Computed values

* clean a-HfO₂ surface, bis(ethylcyclopentadienyl)ruthenium adsorbed, 1.19 nm² supercell: transition-state theory on optB88-vdW//r²SCAN+rVV10 (remark: not checked against measurements; crowded by its periodic images; one patch of a glass that a learned potential made) molecular desorption activation energy from the local Arrhenius slope at 250 °C 1.39 eV, base-10 logarithm of the rate constant for desorption of the intact molecule in s⁻¹ at 150 °C 0.9, base-10 logarithm of the rate constant for desorption of the intact molecule in s⁻¹ at 250 °C 4.1, base-10 logarithm of the rate constant for desorption of the intact molecule in s⁻¹ at 350 °C 6.3, base-10 logarithm of the rate constant for desorption of the intact molecule in s⁻¹ at 450 °C 7.8